First-principles data

orthorhombic-phase (100) Hf0.5Zr0.5O2 on top of a-SiO2, interstitial H (charge -1; 1.1 Å into the orthorhombic Hf0.5Zr0.5O2 from the interface; nearest its centre are H at 0.0 Å, Zr at 2.0 Å and Hf at 2.0 Å) in a stack by PBEsol on HSE06 geometries (remark: atoms' shifts narrowly missed their lab check; one small model of the interface; the alloy is an ordered stand-in) -> defect-induced Zr 3d BE shift in the initial-state approximation (one atom, 2.0 Å from the defect center) -0.51 eV, defect-induced Hf 4f BE shift in the initial-state approximation (one atom, 2.0 Å from the defect center) -0.30 eV, initial-state O 1s BE shift due to the defect for the atom with the lower of 2 distinct values 2.2 Å from its center -0.44 eV, defect-induced chemical shift of the oxygen 1s binding energy (initial state, one atom, higher-valued of 2 environments at 2.2 Å from the defect centre) -0.19 eV, defect-induced O 1s BE shift in the initial-state approximation (one atom, 2.3 Å from the defect center) -0.22 eV, initial-state O 1s BE shift due to the defect for the atom with the lower of 2 distinct values 2.5 Å from its center -0.39 eV